Simulation summary

Within RPBE//r2SCAN+rVV10, the reaction Hf* + SiF4(g) → [1 Si in Hf's place]* + HfF4(g) at a top Hf atom (originally bonded to 5 O) on clean a-HfO2 (surface area of 1.19 nm² per cell) (remark: not checked against measurements; one patch of a glass that a learned potential made) is found to have a reaction energy of the conversion of 0.52 eV.